InAl₃AsSb₃ (space group P1, #1), substitutional Se on the As site, 1-in-4 replacement by r2SCAN meta-GGA => lattice constant a 4.383 Å, lattice constant b 7.509 Å, lattice constant c 7.542 Å, mean distance from the doped site to its 4 nearest neighbours 2.646 Å, change in volume per atom 0.905 %
Y₂C₃N₆ (space group C2/m, #12) by DFT (PBEsol) => lattice constant a 14.13 Å, lattice constant b 3.748 Å, lattice constant c 5.209 Å
Ru₃Al₂B₂ (space group Cmmm, #65) by r2SCAN meta-GGA => lattice constant a 3.025 Å, lattice constant b 17.65 Å, lattice constant c 2.917 Å, density 8.079 g/cm³, mean distance to the nearest neighbour 2.242 Å, shortest distance between two atoms 1.804 Å
La₂PdNiSb₂ (space group P6̄m2, #187) by r2SCAN meta-GGA => lattice constant a 4.531 Å, lattice constant c 8.350 Å, density 7.679 g/cm³, mean distance to the nearest neighbour 2.855 Å, shortest distance between two atoms 2.616 Å
orthorhombic beryllium silicon nitride, substitutional Se on the Be site, Se doping level: 25% by HSE06 hybrid DFT => lattice constant a 5.120 Å, lattice constant b 5.972 Å, lattice constant c 4.868 Å, mean distance from the doped site to its 4 nearest neighbours 2.213 Å, change in volume per atom 12.29 %
PdNi₂ (space group Immm, #71), substitutional Pt on the Ni site, Pt doping level: 25% by DFT (PBEsol) => lattice constant a 2.631 Å, lattice constant b 3.658 Å, lattice constant c 7.935 Å, mean distance from the doped site to its 12 nearest neighbours 2.624 Å, change in volume per atom 6.989 %
NbCoCu (space group Amm2, #38) by r2SCAN meta-GGA => lattice constant a 7.954 Å, lattice constant b 4.761 Å, lattice constant c 8.462 Å
BaCa2Au2 (space group I4/mmm) by r2SCAN meta-GGA => lattice constant a 4.833 Å, lattice constant c 13.35 Å
Ga₄NP₂As (space group Cm, #8), substitutional Si on the N site, 1-in-4 replacement by r2SCAN meta-GGA => lattice constant a 12.48 Å, lattice constant b 3.755 Å, lattice constant c 6.560 Å, mean distance from the doped site to its 4 nearest neighbours 2.380 Å, change in volume per atom 3.731 %
Ga3Al5As8 (space group Cm), Sn substituting for Al (site 3 of 4), 1 in 20 by r2SCAN meta-GGA => lattice constant a 13.95 Å, lattice constant b 8.045 Å, lattice constant c 6.970 Å, mean distance from the doped site to its 4 nearest neighbours 2.609 Å, change in volume per atom 0.994 %
CdZn₅Se₄Te₂ (space group Cm, #8) by r2SCAN meta-GGA => lattice constant a 15.47 Å, lattice constant b 4.149 Å, lattice constant c 9.939 Å
Bi₃TeS₂ (space group P3̄m1, #164), substitutional P on the S site (6-fold site), 1-in-12 replacement by r2SCAN+D3(BJ) => lattice constant a 4.174 Å, lattice constant c 23.48 Å, mean distance from the doped site to its 6 nearest neighbours 2.915 Å, change in volume per atom -1.487 %
barium silicide (BaSi₂) (space group Pnma, #62), substitutional Rh on the Si site (site 2 of 3), 1-in-16 replacement by DFT (PBEsol) => lattice constant a 8.659 Å, lattice constant b 6.652 Å, lattice constant c 11.49 Å, mean distance from the doped site to its 3 nearest neighbours 2.461 Å, change in volume per atom -0.528 %
Zr₂RuPd (space group P4/mmm, #123) by r2SCAN meta-GGA => lattice constant a 3.257 Å, lattice constant c 6.769 Å, density 9.018 g/cm³, mean distance to the nearest neighbour 2.841 Å, shortest distance between two atoms 2.824 Å
CaMg₂S₃ (space group P3̄m1, #164) by HSE06 hybrid DFT => lattice constant a 3.792 Å, lattice constant c 9.296 Å, density 2.652 g/cm³, mean distance to the nearest neighbour 2.654 Å, shortest distance between two atoms 2.624 Å
Ca₂Mg₃Au₂Ga (space group Cm, #8) by r2SCAN meta-GGA => lattice constant a 10.45 Å, lattice constant b 4.380 Å, lattice constant c 7.930 Å, density 5.644 g/cm³, mean distance to the nearest neighbour 2.807 Å, β of the conventional cell 91.28 °